Relaxed structures from a DFT study of IrO2 (P42/mnm); rutile-type structure, in shear on (010) along [001]

They can include metastable forms, forms that only their symmetry keeps from distorting, and reference structures, such as a clean host or a free molecule. Many lattices were held, and may come from another functional.

The crystal (IrO2), relaxed in r2SCAN with its shear strain held at 1.4% and its other strains free:
{"group": "P2_1/c", "cell": {"a": 3.161, "b": 4.488, "c": 5.454, "beta": 124.62}, "sites": [["Ir", "2d", 0.5, 0, 0.5], ["O", "4e", 0.189, 0.1914, 0.6914]]}

The crystal (IrO2), relaxed in r2SCAN with its shear strain held at 3.5% and its other strains free:
{"group": "P2_1/c", "cell": {"a": 3.16, "b": 4.487, "c": 5.402, "beta": 123.77}, "sites": [["Ir", "2a", 0, 0, 0], ["O", "4e", 0.3145, 0.6915, 0.3084]]}

The crystal (IrO2), relaxed in r2SCAN with its shear strain held at 7% and its other strains free:
{"group": "P2_1/c", "cell": {"a": 3.157, "b": 4.483, "c": 5.32, "beta": 122.3}, "sites": [["Ir", "2a", 0, 0, 0], ["O", "4e", 0.3198, 0.6913, 0.3075]]}

The crystal (IrO2), relaxed in r2SCAN with its shear strain held at 10.5% and its other strains free:
{"group": "P2_1/c", "cell": {"a": 3.152, "b": 4.477, "c": 5.245, "beta": 120.73}, "sites": [["Ir", "2a", 0, 0, 0], ["O", "4e", 0.3243, 0.6907, 0.3058]]}

The crystal (IrO2), relaxed in r2SCAN with its shear strain held at 14% and its other strains free:
{"group": "P2_1/c", "cell": {"a": 3.144, "b": 4.473, "c": 5.175, "beta": 119.09}, "sites": [["Ir", "2a", 0, 0, 0], ["O", "4e", 0.3281, 0.6901, 0.3035]]}

The crystal (IrO2), relaxed in r2SCAN with its shear strain held at 17.5% and its other strains free:
{"group": "P2_1/c", "cell": {"a": 3.133, "b": 4.47, "c": 5.111, "beta": 117.34}, "sites": [["Ir", "2a", 0, 0, 0], ["O", "4e", 0.3311, 0.6892, 0.3004]]}

The crystal (IrO2), relaxed in r2SCAN with its shear strain held at 21% and its other strains free:
{"group": "P2_1/c", "cell": {"a": 3.12, "b": 4.466, "c": 5.058, "beta": 115.5}, "sites": [["Ir", "2c", 0, 0, 0.5], ["O", "4e", 0.3333, 0.6878, 0.7963]]}

The crystal (IrO2), relaxed in r2SCAN with its shear strain held at 24.5% and its other strains free:
{"group": "P2_1/c", "cell": {"a": 3.102, "b": 4.469, "c": 5.012, "beta": 113.55}, "sites": [["Ir", "2a", 0, 0, 0], ["O", "4e", 0.3343, 0.6859, 0.291]]}

The crystal (IrO2), relaxed in r2SCAN with its shear strain held at 28% and its other strains free:
{"group": "P2_1/c", "cell": {"a": 3.077, "b": 4.498, "c": 4.944, "beta": 111.6}, "sites": [["Ir", "2a", 0, 0, 0], ["O", "4e", 0.3333, 0.6787, 0.2799]]}

The crystal (IrO2), relaxed in r2SCAN with its shear strain held at 31.5% and its other strains free:
{"group": "P2_1/c", "cell": {"a": 3.052, "b": 4.517, "c": 4.89, "beta": 109.57}, "sites": [["Ir", "2a", 0, 0, 0], ["O", "4e", 0.3326, 0.6723, 0.2691]]}

The crystal (IrO2), relaxed in r2SCAN with its shear strain held at 35% and its other strains free:
{"group": "P2_1/c", "cell": {"a": 3.02, "b": 4.543, "c": 4.835, "beta": 107.44}, "sites": [["Ir", "2a", 0, 0, 0], ["O", "4e", 0.3335, 0.1658, 0.7578]]}

The crystal (IrO2), relaxed in r2SCAN with its shear strain held at 38.5% and its other strains free:
{"group": "P2_1/c", "cell": {"a": 2.985, "b": 4.563, "c": 4.796, "beta": 105.2}, "sites": [["Ir", "2a", 0, 0, 0], ["O", "4e", 0.337, 0.1615, 0.7484]]}

The crystal (IrO2), relaxed in r2SCAN with its shear strain held at 45.5% and its other strains free:
{"group": "P2_1/c", "cell": {"a": 2.709, "b": 4.749, "c": 4.849, "beta": 97.9}, "sites": [["Ir", "2a", 0, 0, 0], ["O", "4e", 0.3287, 0.153, 0.7083]]}

The crystal (IrO2), relaxed in r2SCAN with its shear strain held at 43.75% and its other strains free:
{"group": "P2_1/c", "cell": {"a": 2.696, "b": 4.781, "c": 4.791, "beta": 98.79}, "sites": [["Ir", "2a", 0, 0, 0], ["O", "4e", 0.3413, 0.151, 0.7093]]}

The crystal (IrO2), relaxed in r2SCAN with its shear strain held at 42.87% and its other strains free:
{"group": "P2_1/c", "cell": {"a": 2.693, "b": 4.782, "c": 4.797, "beta": 99.22}, "sites": [["Ir", "2b", 0.5, 0, 0], ["O", "4e", 0.1575, 0.6493, 0.7895]]}

The crystal (IrO2), relaxed in r2SCAN with its shear strain held at 42% and its other strains free:
{"group": "P2_1/c", "cell": {"a": 2.945, "b": 4.596, "c": 4.776, "beta": 102.82}, "sites": [["Ir", "2b", 0.5, 0, 0], ["O", "4e", 0.1599, 0.6584, 0.7602]]}

The crystal (IrO2), relaxed in PBEsol with its shear strain held at 1.4% and its other strains free:
{"group": "P2_1/c", "cell": {"a": 3.154, "b": 4.472, "c": 5.437, "beta": 124.64}, "sites": [["Ir", "2b", 0.5, 0, 0], ["O", "4e", 0.1887, 0.1912, 0.1912]]}

The crystal (IrO2), relaxed in PBEsol with its shear strain held at 3.5% and its other strains free:
{"group": "P2_1/c", "cell": {"a": 3.153, "b": 4.472, "c": 5.385, "beta": 123.81}, "sites": [["Ir", "2a", 0, 0, 0], ["O", "4e", 0.3149, 0.6913, 0.3086]]}

The crystal (IrO2), relaxed in PBEsol with its shear strain held at 7% and its other strains free:
{"group": "P2_1/c", "cell": {"a": 3.15, "b": 4.469, "c": 5.302, "beta": 122.35}, "sites": [["Ir", "2b", 0.5, 0, 0], ["O", "4e", 0.1795, 0.1911, 0.1923]]}

The crystal (IrO2), relaxed in PBEsol with its shear strain held at 10.5% and its other strains free:
{"group": "P2_1/c", "cell": {"a": 3.145, "b": 4.463, "c": 5.226, "beta": 120.79}, "sites": [["Ir", "2a", 0, 0, 0], ["O", "4e", 0.3253, 0.6907, 0.3062]]}

The crystal (IrO2), relaxed in PBEsol with its shear strain held at 14% and its other strains free:
{"group": "P2_1/c", "cell": {"a": 3.138, "b": 4.456, "c": 5.155, "beta": 119.16}, "sites": [["Ir", "2a", 0, 0, 0], ["O", "4e", 0.3295, 0.69, 0.304]]}

The crystal (IrO2), relaxed in PBEsol with its shear strain held at 17.5% and its other strains free:
{"group": "P2_1/c", "cell": {"a": 3.127, "b": 4.452, "c": 5.091, "beta": 117.42}, "sites": [["Ir", "2a", 0, 0, 0], ["O", "4e", 0.3328, 0.6891, 0.301]]}

The crystal (IrO2), relaxed in PBEsol with its shear strain held at 21% and its other strains free:
{"group": "P2_1/c", "cell": {"a": 3.115, "b": 4.452, "c": 5.033, "beta": 115.61}, "sites": [["Ir", "2b", 0.5, 0, 0], ["O", "4e", 0.1644, 0.188, 0.2029]]}

The crystal (IrO2), relaxed in PBEsol with its shear strain held at 24.5% and its other strains free:
{"group": "P2_1/c", "cell": {"a": 3.097, "b": 4.457, "c": 4.983, "beta": 113.67}, "sites": [["Ir", "2a", 0, 0, 0], ["O", "4e", 0.3367, 0.6858, 0.2914]]}

The crystal (IrO2), relaxed in PBEsol with its shear strain held at 28% and its other strains free:
{"group": "P2_1/c", "cell": {"a": 3.074, "b": 4.484, "c": 4.916, "beta": 111.75}, "sites": [["Ir", "2d", 0.5, 0, 0.5], ["O", "4e", 0.1654, 0.1782, 0.72]]}

The crystal (IrO2), relaxed in PBEsol with its shear strain held at 31.5% and its other strains free:
{"group": "P2_1/c", "cell": {"a": 3.048, "b": 4.504, "c": 4.858, "beta": 109.72}, "sites": [["Ir", "2a", 0, 0, 0], ["O", "4e", 0.3337, 0.671, 0.2684]]}

The crystal (IrO2), relaxed in PBEsol with its shear strain held at 35% and its other strains free:
{"group": "P2_1/c", "cell": {"a": 3.012, "b": 4.537, "c": 4.796, "beta": 107.56}, "sites": [["Ir", "2b", 0.5, 0, 0], ["O", "4e", 0.1662, 0.663, 0.745]]}

The crystal (IrO2), relaxed in PBEsol with its shear strain held at 42% and its other strains free:
{"group": "P2_1/c", "cell": {"a": 2.69, "b": 4.74, "c": 4.813, "beta": 99.7}, "sites": [["Ir", "2c", 0, 0, 0.5], ["O", "4e", 0.3296, 0.1505, 0.2076]]}

The crystal (IrO2), relaxed in PBEsol with its shear strain held at 38.5% and its other strains free:
{"group": "P2_1/c", "cell": {"a": 2.969, "b": 4.563, "c": 4.757, "beta": 105.19}, "sites": [["Ir", "2c", 0, 0, 0.5], ["O", "4e", 0.3365, 0.1578, 0.2438]]}

The crystal (IrO2), relaxed in RPBE with its shear strain held at 1.4% and its other strains free:
{"group": "P2_1/c", "cell": {"a": 3.192, "b": 4.567, "c": 5.536, "beta": 124.4}, "sites": [["Ir", "2d", 0.5, 0, 0.5], ["O", "4e", 0.1896, 0.1919, 0.6919]]}

The crystal (IrO2), relaxed in RPBE with its shear strain held at 3.5% and its other strains free:
{"group": "P2_1/c", "cell": {"a": 3.191, "b": 4.566, "c": 5.483, "beta": 123.56}, "sites": [["Ir", "2a", 0, 0, 0], ["O", "4e", 0.3136, 0.6919, 0.308]]}

The crystal (IrO2), relaxed in RPBE with its shear strain held at 7% and its other strains free:
{"group": "P2_1/c", "cell": {"a": 3.188, "b": 4.562, "c": 5.401, "beta": 122.08}, "sites": [["Ir", "2c", 0, 0, 0.5], ["O", "4e", 0.3184, 0.6917, 0.8071]]}

The crystal (IrO2), relaxed in RPBE with its shear strain held at 10.5% and its other strains free:
{"group": "P2_1/c", "cell": {"a": 3.183, "b": 4.558, "c": 5.326, "beta": 120.5}, "sites": [["Ir", "2a", 0, 0, 0], ["O", "4e", 0.3224, 0.6913, 0.3055]]}

The crystal (IrO2), relaxed in RPBE with its shear strain held at 14% and its other strains free:
{"group": "P2_1/c", "cell": {"a": 3.176, "b": 4.553, "c": 5.258, "beta": 118.84}, "sites": [["Ir", "2d", 0.5, 0, 0.5], ["O", "4e", 0.1743, 0.1906, 0.6967]]}

The crystal (IrO2), relaxed in RPBE with its shear strain held at 17.5% and its other strains free:
{"group": "P2_1/c", "cell": {"a": 3.167, "b": 4.549, "c": 5.198, "beta": 117.09}, "sites": [["Ir", "2b", 0.5, 0, 0], ["O", "4e", 0.1717, 0.1898, 0.1996]]}

The crystal (IrO2), relaxed in RPBE with its shear strain held at 21% and its other strains free:
{"group": "P2_1/c", "cell": {"a": 3.154, "b": 4.547, "c": 5.147, "beta": 115.25}, "sites": [["Ir", "2d", 0.5, 0, 0.5], ["O", "4e", 0.1701, 0.1887, 0.7034]]}

The crystal (IrO2), relaxed in RPBE with its shear strain held at 24.5% and its other strains free:
{"group": "P2_1/c", "cell": {"a": 3.139, "b": 4.55, "c": 5.106, "beta": 113.31}, "sites": [["Ir", "2a", 0, 0, 0], ["O", "4e", 0.3303, 0.687, 0.2915]]}

The crystal (IrO2), relaxed in RPBE with its shear strain held at 28% and its other strains free:
{"group": "P2_1/c", "cell": {"a": 3.121, "b": 4.563, "c": 5.065, "beta": 111.33}, "sites": [["Ir", "2c", 0, 0, 0.5], ["O", "4e", 0.3305, 0.6844, 0.7852]]}

The crystal (IrO2), relaxed in RPBE with its shear strain held at 31.5% and its other strains free:
{"group": "P2_1/c", "cell": {"a": 3.1, "b": 4.585, "c": 5.022, "beta": 109.32}, "sites": [["Ir", "2b", 0.5, 0, 0], ["O", "4e", 0.1692, 0.1803, 0.2226]]}

The crystal (IrO2), relaxed in RPBE with its shear strain held at 35% and its other strains free:
{"group": "P2_1/c", "cell": {"a": 3.076, "b": 4.607, "c": 4.99, "beta": 107.23}, "sites": [["Ir", "2a", 0, 0, 0], ["O", "4e", 0.3305, 0.1753, 0.7682]]}

The crystal (IrO2), relaxed in RPBE with its shear strain held at 42% and its other strains free:
{"group": "P2_1/c", "cell": {"a": 3.049, "b": 4.634, "c": 5.008, "beta": 103.05}, "sites": [["Ir", "2a", 0, 0, 0], ["O", "4e", 0.3228, 0.1751, 0.7563]]}

The crystal (IrO2), relaxed in RPBE with its shear strain held at 41.13% and its other strains free:
{"group": "P2_1/c", "cell": {"a": 3.047, "b": 4.639, "c": 4.981, "beta": 103.57}, "sites": [["Ir", "2a", 0, 0, 0], ["O", "4e", 0.3273, 0.1729, 0.7571]]}

The crystal (IrO2), relaxed in RPBE with its shear strain held at 40.25% and its other strains free:
{"group": "P2_1/c", "cell": {"a": 3.048, "b": 4.637, "c": 4.976, "beta": 104.07}, "sites": [["Ir", "2a", 0, 0, 0], ["O", "4e", 0.3284, 0.1723, 0.758]]}

The crystal (IrO2), relaxed in RPBE with its shear strain held at 38.5% and its other strains free:
{"group": "P2_1/c", "cell": {"a": 3.056, "b": 4.63, "c": 4.972, "beta": 105.12}, "sites": [["Ir", "2a", 0, 0, 0], ["O", "4e", 0.3299, 0.1725, 0.7611]]}
